Calculated properties

Calculations on the (100) surface plane of lautite (CuAsS) (d_slab = 22.5 Å) with r²SCAN yield an electron affinity of 4.3 eV.
Calculations on MgAg2Cd (space group Fm-3m) with GGA-PBEsol yield a density of states within about 0.4 eV of the Fermi level of 0.276 states/eV per atom.